## COOH(a) → CO(a) + OH(a) on the Si-terminated (111) surface of TiSi2 with the C54 structure
rev-vdW-DF2 results
remark: this method missed its lab check
activation barrier from the adsorbed reactant: 0.66 eV

## TiCl* -> Ti* + Cl* on TiN(100) terminated by both N and Ti
r2SCAN+rVV10//rev-vdW-DF2 results
remark: the same calculation in rev-vdW-DF2 missed its lab check; the top lies below the separated reactants or products
activation barrier from the adsorbed reactant: 1.21 eV